freestanding (0001)-oriented film of wurtzite AlN (P63mc, 6 cation layers thick), (2×2) surface cell of 33 Å², F⁻ added to the positive face and H⁺ to the negative face, 2 of each by r²SCAN+rVV10 (remark: not checked against measurements; sensitive to the arrangement of H; the k-mesh can miss a band edge) -> ionisation energy (polarization's positive face) 5.57 eV, ionisation energy (polarization's negative face) 5.06 eV, electron affinity (polarization's positive face) 4.49 eV, electron affinity (polarization's negative face) 3.98 eV, computed band gap (counting any surface states) 1.08 eV
freestanding (011)-oriented Hf₀.₅Zr₀.₅O₂ thin film 8 cation layers thick, cut from the ferroelectric orthorhombic Pca2_1 phase, polar axis c, Hf and Zr in alternate planes, at +3% biaxial strain, with 1 × (OH⁻ added on the positive face and H⁺ added on the negative face) per 40 Å² cell by r²SCAN+rVV10 (remark: not checked against measurements; sensitive to the arrangement of H; the k-mesh can miss a band edge) -> ionisation energy (polarization's positive face) 7.11 eV, ionisation energy (polarization's negative face) 5.34 eV, electron affinity (polarization's positive face) 3.50 eV, electron affinity (polarization's negative face) 1.74 eV, computed band gap (counting any surface states) 3.61 eV
free-standing HfO₂ slab (parent phase: monoclinic P21/c, orientation: (111), cation layers: 3), adsorbate-free by HSE06 on r²SCAN+rVV10 geometries (remark: not checked against measurements; the k-mesh can miss a band edge) -> ionisation energy (mean of both faces) 7.81 eV, electron affinity (mean of both faces) 2.18 eV, computed band gap (counting any surface states) 5.64 eV
freestanding (100)-oriented ZrO₂ thin film 6 cation layers thick, cut from the ferroelectric orthorhombic Pca2_1 phase, polarization axis c, -3% applied biaxial strain, adsorbate-free by r²SCAN+rVV10 (remark: not checked against measurements; the k-mesh can miss a band edge) -> ionisation energy (mean of both faces) 7.86 eV, electron affinity (mean of both faces) 3.63 eV, computed band gap (counting any surface states) 4.23 eV